NaHg2GaTe4 (I-42m, tetragonal) / HSE06+D3 / net magnetization 0.00 μB/atom
BiAsO3 (P21/c) / HSE / net magnetization 0.00 μB/atom
LaAcO2Te (P3m1, trigonal) / r2SCAN+rVV10 / net magnetization 0.00 μB/atom
Sc3In2Te6 (C2/m) / r2SCAN+rVV10 / net magnetization 0.00 μB/atom